Q: What does r2SCAN+rVV10 give for Cs2NaNiPd2RhTe6 (space group C2/m, no. 12)?
A: The volume is 30 Å³/atom.

Q: What does r2SCAN+U give for Na4CuO3 (space group Immm, no. 71)?
A: The volume is 16 Å³/atom.

Q: What does GGA-PBEsol give for Nb5Be2Si (space group I4/mcm)?
A: The volume is 15 Å³/atom.

Task: estimate the r2SCAN+rVV10 result for Y4Ta20Bi4Sb7O4 (space group C2/m, no. 12).
Answer: volume 19 Å³/atom